hexagonal TiRuGe (No. 189), (11-21) facet; DFT-r2SCAN; surface energy σ: 1.61 J m-2
rhombohedral K6CdTl6Pb6 (No. 148), (11-20) facet; DFT-r2SCAN (remark: may be polar); surface energy σ: 0.25 J m-2
cubic nitrogen trifluoride (No. 220), (111) facet; r2SCAN+rVV10; surface energy σ: 0.07 J m-2
Lu2O2(SO4) (C2/c), (310) surface; DFT-r2SCAN; surface energy σ: 0.72 J m-2
rock-salt thorium mononitride, (311) facet; DFT-r2SCAN; surface energy σ: 1.54 J m-2
HfGe2 (Fddd), (101) surface; DFT-r2SCAN; surface energy σ: 1.49 J m-2
tetragonal CsZn2As2 (No. 139), (211) facet; DFT-r2SCAN; surface energy σ: 0.40 J m-2
cubic In3BrCl3 (No. 221), (110) facet; r2SCAN+rVV10 (remark: perhaps lowered by a distortion); surface energy σ: 0.06 J m-2
rhombohedral Pb2Ge3Te5 (No. 160), (10-14) facet; r2SCAN+rVV10; surface energy σ: 0.42 J m-2
hexagonal SrPtAg4 (No. 187), (21-30) facet; DFT-PBEsol; surface energy σ: 1.05 J m-2
alpha-tungsten monoboride, (112) facet; DFT-r2SCAN; surface energy σ: 2.43 J m-2
monoclinic CrVO2(OH)2 (No. 12), (100) facet; r2SCAN+rVV10; surface energy σ: 0.69 J m-2